HSE06 ΔSCF on r²SCAN geometries predicts that the silicon-vacancy pair (Si_In–V_In) in ZB InP (charge -2, atom: P with 3 In at 2.52 to 2.53 Å, 2.2 Å from the defect) (remark: such values missed their lab check, which had only other elements; one k-point can split like atoms by about 0.3 eV) has a P 2p core-level shift relative to the perfect crystal of -1.10 eV.
HSE06 ΔSCF on r²SCAN geometries predicts that the tellurium-vacancy pair (Te_P–V_Ga) in zinc-blende GaP (charge -2, atom: P with 3 Ga at 2.31 to 2.32 Å, 2.2 Å from the defect) (remark: such values missed their lab check, which had only other elements; one k-point can split like atoms by about 0.3 eV) has a P 2p core-level shift relative to the perfect crystal of -1.40 eV.
r²SCAN ΔSCF predicts that the hafnium-phosphorus pair (Hf_Si–P_Si) in β-Si3N4 (charge -1, atom: P with 3 N at 1.62 to 1.71 Å and 2 Si at 2.47 Å, part of the defect) (remark: such values missed their lab check, which had only other elements) has a P 2p XPS chemical shift vs. P on the Si site (q = +1) of -3.76 eV, an initial-state component of the P 2p XPS chemical shift, referenced to phosphorus substituting for silicon in the +1 charge state of -3.54 eV and a final-state component of the P 2p CLS (vs. P_Si with q = +1) of -0.22 eV.